Computed values

Task: estimate the DFT-PBE result for triclinic W<sub>12</sub>TaMo (P-1) (remark: doubtful: it includes the strain energy of another functional's geometry).
Answer: ΔE<sub>mix</sub> vs. C2/m W<sub>6</sub>Mo and C2/m W<sub>6</sub>Ta -10.66 meV per atom